First-principles data

Formula, Space group, Method, Remark, λ
Hf2TiC3, P-3m1, PBEsol, "doubtful: the k-mesh, or the interpolation on it, may be too coarse", 0.212